When Fe3RhPd2 (Pmm2) is calculated with r²SCAN, the total magnetic moment per atom is 1.84 μ_B/atom.